crystal	symmetry	functional	result	measured
YMgScSe$_{4}$	Imma	r²SCAN+rVV10	K$_{0}$ 61 GPa	-
PbSe$_{6}$Br$_{2}$	C2/m	r²SCAN+rVV10	number of 6s electrons per lead atom in filled states 2.0; centre of gravity of the occupied Pb 6s states with respect to the top of the valence band -7.04 eV; number of 6p electrons per lead atom in filled states 1.5; number of 4p electrons per selenium atom in filled states 4.0; number of 4p electrons per bromine atom in filled states 5.4; centre of gravity of the occupied Br 4p states with respect to the top of the valence band -2.19 eV	-
YCuGa$_{3}$	I-4m2	r²SCAN	mean atoms-in-molecules (AIM) charge on Y 1.65 e; mean atoms-in-molecules (AIM) charge on Cu -0.36 e; mean atoms-in-molecules (AIM) charge on Ga -0.43 e	-
Ba$_{2}$Cu$_{2}$SbO$_{6}$	C2/m	r²SCAN+U	density of states at the Fermi level 0.33 per eV per atom	-
Ta$_{6}$AlSi	Pm-3	r²SCAN	interband ε$_{2}$ at 3 eV 16; interband ε$_{2}$ at 5 eV 10	-
CsNa$_{2}$SbBr$_{6}$	R3	r²SCAN+rVV10	number of 5p electrons per cesium atom in filled states 6.0; centre of gravity of the occupied Cs 5p states with respect to the top of the valence band -6.99 eV; number of 5s electrons per antimony atom in filled states 2.0; centre of gravity of the occupied Sb 5s states with respect to the top of the valence band -7.37 eV; number of 5p electrons per antimony atom in filled states 2.1; number of 4p electrons per bromine atom in filled states 5.5	-
K$_{3}$AmO$_{4}$	P2/c	r²SCAN	opposite-spin valence band edge below the VBM 1.05 eV; spin splitting between the conduction band edges 2.22 eV	-
Sr$_{2}$AuGe	P2$_{1}$/m	r²SCAN	K$_{0}$ 41 GPa	-
VCo$_{3}$Ni$_{12}$	P4/mmm	r²SCAN	number of 3d electrons per vanadium atom in filled states 4.0; occupied V 3d band centre relative to E$_{F}$ -2.80 eV; number of 3d electrons per cobalt atom in filled states 7.7; occupied Co 3d band centre relative to E$_{F}$ -3.12 eV; number of 3d electrons per nickel atom in filled states 8.8; occupied Ni 3d band centre relative to E$_{F}$ -2.41 eV	-
MgFeCoP2	I-4m2	r²SCAN	rigidity modulus 95.7 GPa; Young modulus 242 GPa; ν 0.26; density 5.32 g/cc; bulk modulus under hydrostatic loading 170 GPa; elastic anisotropy index Aᵁ 0.23	-
YZrGa	P4/nmm	r²SCAN	perceptual lightness L* 76; CIELAB a* 3; CIELAB b* 5; chroma C* 5	-
vimsite (CaB$_{2}$O$_{2}$(OH)$_{4}$)	-	r²SCAN	rigidity modulus 41.6 GPa; Young modulus 106 GPa; ν 0.27; density 2.55 g/cc; bulk modulus under hydrostatic loading 74.0 GPa; elastic anisotropy index Aᵁ 1.7	density = 2.54 g/cm³ (vimsite)